CsSnSe3 (P-1): theory against experiment

Density
- calculated, r2SCAN+rVV10: 4.8 g/cm³
- calculated, r²SCAN: 4.46 g/cm³
- experiment: 4.762 g/cm³ (triclinic, single crystal, X-ray density)